{"compound": "Ag2CoLa5", "space_group": "Pbam", "method": "DFT (r2SCAN)", "Co atomic magnetic moment μ(Co) [μB]": 0.04}
{"compound": "In3YLa5", "space_group": "P63/mcm", "method": "DFT (r2SCAN)", "net magnetization [T]": 0.087, "P(EF) [%]": 44}
{"compound": "KSO2Cl", "space_group": "P21", "method": "DFT (r2SCAN)", "E(VB) − E(VB−1) [eV]": 0.00}
{"compound": "AgMnP2S6", "space_group": "C2", "method": "r2SCAN+rVV10", "remark": "elastically unstable", "elastic tensor component C44 [GPa]": -2.9, "elastic tensor component C55 [GPa]": 6.2, "elastic tensor component C66 [GPa]": -1.9, "elastic tensor component C15 [GPa]": 0.9, "elastic tensor component C25 [GPa]": -2.1, "elastic tensor component C35 [GPa]": -0.4}
{"compound": "Hf2SeS2", "space_group": "Immm", "method": "DFT (r2SCAN)", "mean atoms-in-molecules (AIM) charge on Hf [e]": 1.95, "mean atoms-in-molecules (AIM) charge on Se [e]": -1.21, "mean atoms-in-molecules (AIM) charge on S [e]": -1.34}
{"compound": "SnGa4Pd3Ca2", "space_group": "P-4m2", "method": "DFT (r2SCAN)", "absorption cross section per particle volume (C_abs/V) for a small sphere immersed in water, 400 to 700 nm [μm²/μm³]": 25, "absorption cross section per particle volume (C_abs/V) for a small sphere immersed in water, 700 to 1350 nm [μm²/μm³]": 4.4}
{"compound": "CoLaBaO4", "space_group": "P212121", "method": "r2SCAN+U", "electron effective mass [mₑ]": 19.00}
{"compound": "GaCa3Na3P4", "space_group": "P63mc", "method": "DFT (r2SCAN)", "shear elastic modulus [GPa]": 26.3, "Young modulus [GPa]": 65.9, "Poisson coefficient": 0.26, "volumetric mass density [g/cm³]": 2.50, "bulk modulus under hydrostatic loading [GPa]": 44.9, "universal anisotropy index (5G_V/GR + KV/KR − 6)": 0.10, "expt.": "GaCa3Na3P4 (phase not stated): density = 2.48 g/cm³ (200 K, hexagonal, X-ray density)"}